Calculated properties

Calculations on a neutral zinc vacancy defect (Vac_Zn) in Ca6ZnGa (space group I4/mmm, no. 139) (32-atom cell, from the pure elements) with PET-OMat-S (machine-learned potential) yield an energy of formation of 0.84 eV.

With SevenNet-0 (machine-learned potential), we obtain for a neutral rhodium vacancy defect (Vac_Rh) (6-fold site) in Rh5GaS8 (space group I-4m2, no. 119) (28-atom cell, from the pure elements) an energy of formation of 1.40 eV.

Calculations on a neutral Ge vacancy (site 5 of 5) in Ge5Se2Te3 (space group Cm) (30-atom cell, from the pure elements) with PET-OMAD-S (machine-learned potential) yield an energy of formation of 0.24 eV.

With DFT-PBEsol, we obtain for a neutral oxygen vacancy defect (Vac_O) (site 4 of 4) in Hf3GeO8 (space group P2/m, no. 10) (24-atom cell, from the pure elements) an energy of formation of 6.89 eV.

Calculations on a neutral Ga vacancy (site 2 of 5) in Y3TiGa12 (space group P4/mmm) (32-atom cell, from the pure elements) with SevenNet-l3i5 (machine-learned potential) yield an energy of formation of 0.48 eV.

With DFT (r2SCAN), we obtain for a neutral Ag interstitial in KAgHfF6 (space group P312) (27-atom cell, from the pure elements) an energy of formation of 2.09 eV.

With DFT-PBEsol, we obtain for a neutral iron-on-iridium antisite (Fe_Ir) in Fe3Ir (space group Fm-3m, no. 225) (32-atom cell, Ir-rich) an energy of formation of -0.20 eV.

Calculations on a neutral antimony-on-phosphorus antisite (Sb_P) in ordered AlP0.2Sb0.8 (space group I-4, no. 82) (40-atom cell, from the pure elements) with DFT (LDA) (remark: doubtful: it includes the strain energy of another functional's geometry) yield an energy of formation of 0.63 eV.

With DFT-PBEsol, we obtain for the neutral oxygen interstitial (O_i) in Ti3Mo4RuN8 (space group Cm, no. 8) (32-atom cell, from the pure elements) an energy of formation of 2.20 eV.

Calculations on a neutral O interstitial in Na2PdH4 (space group I4/mmm) (28-atom cell, from the pure elements) with DFT-PBEsol yield an energy of formation of -2.57 eV.

With rVV10, we obtain for a neutral Pb vacancy in La2PbI2 (space group P-3m1) (35-atom cell, from the pure elements) (remark: doubtful) an energy of formation of 2.55 eV.

Calculations on a neutral Ca interstitial in BaCa3Al8 (space group Cm) (36-atom cell, from the pure elements) with hybrid DFT (HSE06) (remark: doubtful: it includes the strain energy of another functional's geometry) yield an energy of formation of 4.05 eV.

Calculations on a neutral indium-on-arsenic antisite (In_As) (site 3 of 8) in ordered In0.625Al0.375As (space group Pm, no. 6) (32-atom cell, from the pure elements) with DFT-PBEsol (remark: doubtful) yield an energy of formation of 2.28 eV.

With DFT (r2SCAN), we obtain for a neutral rhodium-on-lithium antisite (Rh_Li) in layered LiRhO2 (28-atom cell, from the pure elements) an energy of formation of 5.80 eV.

With BEEF-vdW, we obtain for a neutral nickel vacancy defect (Vac_Ni) (next to 8 Al, 1 Co and 5 Ni) in Ru2CoNi3Al6 (space group P4mm, no. 99) (48-atom cell, from the pure elements) (remark: doubtful: it includes the strain energy of another functional's geometry) an energy of formation of 1.44 eV.

Calculations on a neutral Al vacancy in V4AuAlC2 (space group P-6m2) (32-atom cell, from the pure elements) with DFT-PBEsol yield an energy of formation of 3.10 eV.

Calculations on a neutral aluminum vacancy defect (Vac_Al) (site 1 of 3) in Ru6Al5P (space group Immm, no. 71) (24-atom cell, from the pure elements) with DFT-PBEsol yield an energy of formation of 3.63 eV.

Calculations on a neutral native indium interstitial (In_i) in Y3PtAuAgIn3 (space group P3, no. 143) (27-atom cell, from the pure elements) with r2SCAN+SOC (remark: doubtful: it includes the strain energy of another functional's geometry) yield an energy of formation of 2.42 eV.

Calculations on a neutral gallium vacancy defect (Vac_Ga) (site 3 of 3) in Ca2Pt3InGa4 (space group P-4m2, no. 115) (30-atom cell, from the pure elements) with DFT-PBEsol yield an energy of formation of 0.64 eV.

Calculations on a neutral titanium-on-scandium antisite (Ti_Sc) in ScTiMn4 (space group F-43m, no. 216) (24-atom cell, from the pure elements) with AM05 (remark: doubtful: it includes the strain energy of another functional's geometry) yield an energy of formation of -0.25 eV.

Calculations on the neutral carbon interstitial (C_i) in Ag5Pb2O6 (space group P-31m, no. 162) (26-atom cell, from the pure elements) with r2SCAN+SOC (remark: doubtful: it includes the strain energy of another functional's geometry) yield an energy of formation of 0.90 eV.

Calculations on a neutral silicon vacancy defect (Vac_Si) (6-fold site) in Sc2Cu2Si3 (space group P2_1/m, no. 11) (28-atom cell, from the pure elements) with PET-OMat-S (machine-learned potential) yield an energy of formation of 1.97 eV.

Calculations on a neutral As vacancy (next to 6 Hf) in Hf3VC2As2 (space group P3m1) (32-atom cell, from the pure elements) with r2SCAN+SOC (remark: doubtful: it includes the strain energy of another functional's geometry) yield an energy of formation of 2.47 eV.

With r2SCAN+D3(BJ), we obtain for a neutral phosphorus vacancy defect (Vac_P) (site 2 of 5) in SbP5 (space group Cm, no. 8) (60-atom cell, Sb-rich) an energy of formation of 1.40 eV.